Simulation summary

MnO4 (space group #10) (spin-polarized, FM) was studied in TM (remark: doubtful: it includes the strain energy of another functional's geometry), where its formation energy equals -0.8 eV per atom.
Within mTASK, Zn3STe2 (space group #21) is found to have a hole mass (harmonic mean over directions) of 0.337 m_e.